Calculated properties

the reaction CH3CH(CH3)NCHCNC(CH2)CH3* + O* → CH3CH(CH3)NCHCNC(CH2)CH2* + OH* on Ni(111) was studied in r²SCAN+rVV10//rev-vdW-DF2 (remark: not checked against measurements; its magnetic state may differ from rev-vdW-DF2's), where its reaction energy (each species adsorbed separately) equals -0.07 eV.
Within DFT-HSE06, wurtzite Al$_{0.75}$Sc$_{0.25}$N with 8.33% Si on the cation sublattice and 8.33% C on the anion sublattice (stress-free, one quasi-random Al32Sc12Si4C4N44 cell) is found to have a longitudinal sound speed along c at open circuit of 9.36 km/s.
Within PBEsol on r²SCAN geometries, interstitial Ba in amorphous Al$_{2}$O$_{3}$ (charge +2, mean over cells) (remark: not checked against measurements; a learned potential made the glass; a lower path may be missing) is found to have a barrier to migrate 10 Å from its lowest site of 5.19 eV.
Within r²SCAN+rVV10, the reaction Li* + F* + CH3OH(g) → Li(OCH3)* + HF(g) at a top Li atom (originally bonded to 5 F) on (100) surface of LiF (1.18 nm² cell) (remark: not checked against measurements) is found to have a reaction energy of the ligand's uptake of 1.02 eV.
Within HSE06-D3(BJ)//r²SCAN+rVV10, the reaction GaCl(g) → GaCl* (adsorption of a growth species) on clean AlN(11$\bar{2}$0) surface (1.07 nm² cell) (remark: not checked against measurements) is found to have an adsorption energy (negative if bound) of -2.40 eV.
Within DFT-PBEsol, Sb_4 on β-Mo$_{2}$N-structured tetragonal W$_{2}$N(001), bare surface (unreacted with the surface) (remark: the same calculation in r2SCAN+rVV10 missed its lab check; the surface is metastable, as it has a lower form) is found to have an energy of the heaped or upright form less the flat-lying form of 3.17 eV.
the reaction MoNBr* → MoBr* + N* on Mo/N-terminated β-Mo2N(001) was studied in RPBE//rev-vdW-DF2 (remark: the surface itself rearranges), where its activation barrier from the adsorbed reactant equals 0.82 eV.
Within r²SCAN+rVV10//rev-vdW-DF2, cyclo[CH2CH2CH2CHCHCH] adsorbed on Cu(111) (remark: the same calculation in rev-vdW-DF2 missed its lab check) is found to have a formation energy (against CH4(g) and H2(g)) of 5.76 eV.